Calculations on neutral antisite Pb on the Bi sublattice (Pb_Bi) in PbBi2Po4 (R-3m) (28-atom cell) with HSE06 hybrid DFT yield a calculated widest gap near the Fermi level of 0.263 eV and a calculated gap between filled and empty levels of 0.000 eV.

With PET-OMat-S (machine-learned potential), we obtain for RhCo (P-3m1) a volume of 12.7 Å³/atom.

Calculations on TaNb2WS8 (Imm2) with r2SCAN+D3(BJ) yield a density of states within about 0.4 eV of the Fermi level of 0.527 states/eV per atom.

With LAK, we obtain for CaSn2Ge2O9 (C2) (remark: doubtful: it includes the strain energy of another functional's geometry) an energy of mixing from CaGe4O9 and CaSn4O9 in the C2 structure of 55.59 meV/atom.

Calculations on WPd4 (001) (I4/m) (9.6 Å film) with HISS+SOC yield a work function of 4.89 eV.

Calculations on Ca2Cu3AlGe4 (P-4m2) with PBEsol+D3(BJ) yield a formation energy of -0.46 eV/atom.

With HSEsol, we obtain for the (010) surface of Ti2WCo3Ge3 (Amm2) (10.5 Å film) a calculated band gap of 0.00 eV.

Calculations on K2CN2 (100) (C2/m) (8.1 Å film) with HSE06 hybrid DFT yield an ionization energy of 3.77 eV.

With rVV10, we obtain for a 2D slab of GeSbTe3 (P2_1/m) (2 layers) a calculated band gap of 0.00 eV.

With HSE06 hybrid DFT, we obtain for a Pt-for-Ir substitution (Pt_Ir) in IrAl3 (P6_3/mmc) (12.5% Pt) a density of states within about 0.4 eV of the Fermi level of 0.191 states/eV per atom.

With r2SCAN meta-GGA, we obtain for Ir substituting for Co in TiCo4Pt (F-43m) (1 in 16) (remark: doubtful) a density of states within about 0.4 eV of the Fermi level of 0.990 states/eV per atom, a spin polarisation near the Fermi level of -57.94 %, a net spin moment of the cell of 24.78 μB and a largest spin moment on one atom of 1.925 μB.

Calculations on neutral antisite Ni on the P sublattice (Ni_P) in Ti5Ni4P4 (P-1) (26-atom cell, from the pure elements) with r2SCAN meta-GGA yield a formation energy of 2.88 eV.

Calculations on YbCr2Si2 (100) (I4/mmm) (5.6 Å film) with PBEsol+SOC (remark: doubtful; 4f moments left out) yield a net magnetic moment of 0.46 μB/atom.

Calculations on V2IrC (11-20) (R3m) (8.5 Å film) with r2SCAN+D3(BJ)-ATM+SOC (remark: doubtful: it includes the strain energy of another functional's geometry) yield a surface energy of 3.55 J/m2.

Calculations on Fe2Co3Ir7 (Cmmm) with AM05 yield a net magnetic moment of 0.69 μB/atom.

With SG4, we obtain for a Bi-for-Sb substitution (Bi_Sb) (8-fold site) in Nb2AlSb3 (P-4m2) (1 in 24) a density of states within about 0.4 eV of the Fermi level of 0.283 states/eV per atom.

With r2SCAN meta-GGA, we obtain for Ni2SeTe2 (P-1) a calculated band gap of 0.00 eV.

Calculations on a neutral H vacancy in H3SBr (R3m) (35-atom cell) with r2SCAN+D3(BJ) yield a calculated widest gap near the Fermi level of 3.520 eV and a calculated gap between filled and empty levels of 1.121 eV.

With SevenNet-0 (machine-learned potential), we obtain for a neutral O interstitial in ScCu6Si2 (P4/mmm) (36-atom cell, from the pure elements) (remark: doubtful: it relaxed to a cell whose proportions differ from the given one's by over 8%) a formation energy of -1.46 eV.

With DFT (PBEsol), we obtain for La2YPt4Ga3 (C222) a lattice constant a of 5.953 Å, a lattice constant b of 6.071 Å and a lattice constant c of 11.26 Å.

With DFT (PBEsol), we obtain for neutral H at an interstitial site (H_i) in Mg2MnPd3 (P-3m1) (36-atom cell) (remark: not the ground state) a density of states within about 0.4 eV of the Fermi level of 0.437 states/eV per atom, a spin polarisation near the Fermi level of -23.65 %, a net spin moment of the cell of 25.84 μB and a largest spin moment on one atom of 3.943 μB.

With DFT (PBEsol), we obtain for Ba substituting for Y in YCuO3 (Pnma) (1 in 8) a substitution energy of 4.71 eV.

Calculations on the (010) surface of Sr2HfBiO6 (P21/c) (8.9 Å film) with WC (remark: doubtful: a missing or small moment may come from starting with too little spin, or none) yield a calculated band gap of 0.00 eV.

Calculations on Y3LuS3O4 (Amm2) with r2SCAN meta-GGA yield a formation energy of -3.20 eV/atom.

With HSE06 hybrid DFT, we obtain for Ti4TaN4 (I4/m) a density of states within about 0.4 eV of the Fermi level of 0.290 states/eV per atom.

With DFT (PBEsol), we obtain for In5AlP2As4 (P3m1) an elastic constant C33 of 119.6 GPa, an elastic constant C44 of 23.68 GPa, a Poisson's ratio (Hill average) of 0.297 and a Vickers hardness (empirical estimate) of 4.293 GPa.

With r2SCAN meta-GGA, we obtain for a film with its surfaces parallel to the (100) planes of LaIrGeN (about 10 Å thick (on the ordered crystal's own axes), with Pd for the outermost Ir) a calculated band gap of 0.00 eV.

With DFT-LDA, we obtain for a sheet of Hf2TaS3Te3 (Cm) (1 layer) (remark: doubtful) a work function of 4.84 eV.

Calculations on a Bi-for-Sb substitution (Bi_Sb) in SbAsS3 (Pnma) (1 in 8) with r2SCAN+D3(BJ) yield a mean distance from the doped site to its 3 nearest neighbours of 2.654 Å.

Calculations on CdHg4ZnS6 (Cm) with r2SCAN meta-GGA yield a calculated band gap of 0.42 eV.

With PBEsol+DMFT, we obtain for Sc3Mn2PdGe3 (Amm2) (remark: not the ground state) a largest lasting moment of a d shell in the paramagnet of 2.564 μB and a largest instantaneous moment of a d shell of 3.007 μB.

Calculations on MgNi2Al (110) (P4/mmm) (4.1 Å film) with mBEEF (remark: doubtful: it includes the strain energy of another functional's geometry) yield a surface energy of 1.63 J/m2.